{"compound": "[Ga(C₉H₆NO)(H₂O)₄]²⁺(aq)", "system": "octahedral, singlet, ligand bound by 1 phenolic O and 1 ring N; ligand, in any protonation state: 8-hydroxyquinolinate", "method": "B3LYP-D4/C-PCM with 12 explicit outer waters", "average bond distance between Ga and the ligand's phenolic O [Å]": 1.992, "average Ga–N bond distance to the ligand ring [Å]": 2.045, "mean bond length ⟨Ga–O_w⟩ [Å]": 2.008, "number of hydrogen bonds accepted from the solute by outer-shell water molecules": 8, "total number of HBs accepted from the outer solvating waters": 2}